orthorhombic SnVO4 in Cmmm / Boltzmann equation in r²SCAN / share of the lattice thermal conductivity that is tunnelling between modes at 300 K by the Boltzmann equation in r2SCAN 2.52 % / mean width of the phonons, as a share of their frequency, at 300 K by the Boltzmann equation in r2SCAN 2.05 %
orthorhombic BiTiNbO6 in Pna21, (110) facet / r²SCAN+rVV10 / ionization energy 5.82 eV
tetragonal MgHgTe2 in P-4m2 / Slack's formula on r²SCAN+rVV10's elastic constants / lattice thermal conductivity at 300 K by Slack's formula 1.14 W/(m K)
orthorhombic Y3Zn4Si4 in Immm, (114) facet / DFT-r2SCAN / surface energy 1.12 J/m2
orthorhombic Fe6BC in Pmc21, (100) facet / DFT-r2SCAN / work function 4.67 eV
monoclinic Li4Ni3Ti3Sb2O16 in Cm / r²SCAN+U / density 4.83 g/cm³ / energy above competing phases 24 meV/atom
trigonal SrZn2N2 in P-3m1 / Boltzmann equation in r²SCAN / share of the lattice thermal conductivity that is tunnelling between modes at 300 K by the Boltzmann equation in r2SCAN 2.77 % / ratio of the best direction's lattice thermal conductivity to the worst's at 300 K by the Boltzmann equation in r2SCAN 1.06 / lattice thermal conductivity in its worst direction at 300 K by the Boltzmann equation in r2SCAN 8.43 W/(m K) / mean width of the phonons, as a share of their frequency, at 300 K by the Boltzmann equation in r2SCAN 3.22 % / mean lattice thermal conductivity at 300 K by the Boltzmann equation in r2SCAN 8.59 W/(m K)
orthorhombic MgZn2S3 in Cmc21, gap: G0W0, wavelength: 589, thickness: 500 / r²SCAN+rVV10 / computed Kane energy of the transition across the least direct gap 11.14 eV
hexagonal CeOBr2 in P63/mmc / HSE06+D3 / computed band gap 2.03 eV
scheelite-type AgReO4 / DFT-HSE06 / computed least direct gap 3.73 eV / computed band gap with spin-orbit coupling 3.54 eV
monoclinic Sc6SbSe3 in P21/m / DFT-r2SCAN / energy of formation -1.28 eV/atom
MgBeSe2 in Pna21 / DFT-HSE06 / computed least direct gap 4.13 eV / computed band gap with spin-orbit coupling 4.00 eV
tetragonal Bi2NiO6 in P42/mnm / r²SCAN+U / free path beyond which half of the heat is carried at 300 K by the Boltzmann equation in r2SCAN+U 52.5 nm / share of the heat-carrying phonons' scattering that is by four-phonon collisions at 300 K by the Boltzmann equation in r2SCAN+U 7.0 %
α-Ti / DFT-r2SCAN / density 4.59 g/cm³ / energy above competing phases 22 meV/atom / cohesive energy 4.67 eV/atom / states at Fermi level 0.81 per eV per atom; vs experiment: density 4.5 g/cm³ (298 K), cohesive energy 468.92 kJ/mol (hcp)
monoclinic Ca2Y2Al4O11 in Cm, (20-1) facet / DFT-r2SCAN (remark: may be polar) / surface energy 1.57 J/m2
AgZn2InTe4 in I-4, temperature: 900, bands: hse06, carriers: electrons, doping: 19 / AMSET without the carriers' screening of phonons (r²SCAN's bands fitted to HSE06's, with spin-orbit coupling) / rate at which polar phonons scatter electrons in the pure crystal at 900 K 67.7 per ps / Seebeck coefficient with 10¹⁹ electrons per cm³ at 900 K by AMSET -202 μV/K
tetragonal LaZnGa3 in I4mm, spin-orbit: if heavy / isotropic Eliashberg theory in r²SCAN / superconducting temperature by isotropic Eliashberg theory in r2SCAN, with any correction for spin-orbit coupling 0.0 K
orthorhombic Y2W3O12 / MPB, on r²SCAN with the gap of HSE06 / shortest wavelength at which a waveguide's dispersion is anomalous 767 nm
VMo2O6 in P42/mnm, gap: HSE06, wavelength: 365, period: 100, width: 30, height: 150 / r²SCAN+rVV10, with independent particles / film's refractive index n at 365 nm 3.05 / film's extinction coefficient k at 365 nm 1.24
Bi-II / r²SCAN+rVV10 / density 10.45 g/cm³ / energy above competing phases 67 meV/atom / cohesive energy 2.46 eV/atom / states at Fermi level 0.51 per eV per atom; vs experiment: Bi (R-3m): cohesive energy 2.18 eV per atom (0 K); Bi (native bismuth, R-3m): density 9.8 g/cm³
CuHg2AlS4 in I-4 / DD-RSH-CAM with spin-orbit coupling / computed band gap 1.77 eV
InTe in P63/mmc / HSE06+D3 / energy of formation -0.37 eV/atom; vs experiment: InTe (I4/mcm): formation enthalpy -17.2 kcal/mol (298 K)
Sn2Se3 in Pnma / Boltzmann equation in r²SCAN+rVV10 / share of the lattice thermal conductivity that is tunnelling between modes at 300 K by the Boltzmann equation in r2SCAN 10.66 % / ratio of the best direction's lattice thermal conductivity to the worst's at 300 K by the Boltzmann equation in r2SCAN 5.59 / lattice thermal conductivity in its worst direction at 300 K by the Boltzmann equation in r2SCAN 0.52 W/(m K) / mean width of the phonons, as a share of their frequency, at 300 K by the Boltzmann equation in r2SCAN 2.36 % / mean lattice thermal conductivity at 300 K by the Boltzmann equation in r2SCAN 1.37 W/(m K)
orthorhombic MgBe2Se3 in Cmc21, temperature: 300 / Boltzmann equation in r²SCAN / mean lattice thermal conductivity at 300 K by the Boltzmann equation in r2SCAN 19.98 W/(m K) / lattice thermal conductivity in r2SCAN at 300 K in the worst direction 18.3 W/(m K) / ratio of the best direction's lattice thermal conductivity to the worst's at 300 K by the Boltzmann equation in r2SCAN 1.14 / mean width of the phonons, as a share of their frequency, at 300 K by the Boltzmann equation in r2SCAN 0.57 % / share of the lattice thermal conductivity that is tunnelling between modes at 300 K by the Boltzmann equation in r2SCAN 0.60 %
orthorhombic MgNiCu in Cmcm / G₀W₀@r²SCAN / lifetime of electrons at 2 eV by G0W0 5.8 fs / inelastic mean free path of electrons at 2 eV by G0W0 5.7 nm / inelastic mean free path of electrons at 5 eV by G0W0 1.4 nm / lifetime of holes at 2 eV by G0W0 2.4 fs / inelastic mean free path of holes at 2 eV by G0W0 0.4 nm
triclinic Li5Fe3Sb2O10 in P1 / r²SCAN+U (remark: the magnetic order is undecided) / largest atomic moment 3.42 μB / magnetisation 0.23 T / lead of parallel spins over the best other order -17 meV per magnetic atom
orthorhombic Ba2ZnSe3 in Pnma / Boltzmann equation in r²SCAN / share of the lattice thermal conductivity that is tunnelling between modes at 300 K by the Boltzmann equation in r2SCAN 12.00 % / ratio of the best direction's lattice thermal conductivity to the worst's at 300 K by the Boltzmann equation in r2SCAN 1.91 / lattice thermal conductivity in its worst direction at 300 K by the Boltzmann equation in r2SCAN 0.93 W/(m K) / mean width of the phonons, as a share of their frequency, at 300 K by the Boltzmann equation in r2SCAN 2.10 % / mean lattice thermal conductivity in r2SCAN at 300 K 1.23 W/(m K)
WRu4Ga3 in R-3m / DFT-r2SCAN / net moment 0.00 μB/atom
Fe14CoGe in Cmmm / DFT-PBEsol / mean spin polarisation of a current that phonons alone scatter 68 % / largest spin polarisation along any direction of a current that phonons alone scatter 74 % / size of the mean spin polarisation of a current that phonons alone scatter 68 % / phonon-limited resistivity at 300 K along the best direction 19.74 μΩ cm
Mg2Si in Fm-3m / HSE06, without spin-orbit coupling / computed band gap in the photodiode 0.56 eV
WRu2 in P21/m / r²SCAN+rVV10 / bulk modulus 331 GPa
rhombohedral Y2SeCl2 in R-3m / r²SCAN+D4 / volume 25.5 Å³/atom